First-principles data

A Hf atom (in a molecule with no bond to the surface; bonded to 2 Cl and 10 C) of intact adsorbed HfCp2Cl2 on α-cristobalite SiO2(101) with 4.9 single silanols per nm² (coverage 0.61 per nm²) was studied in r2SCAN+rVV10, where its shortest bond length Hf-Cl equals 2.39 Å, its longest bond length Hf-Cl equals 2.44 Å, its shortest bond length Hf-C equals 2.47 Å, its longest bond length Hf-C equals 2.54 Å and its height above the adsorbate-free surface's top heavy atom equals 3.1 Å.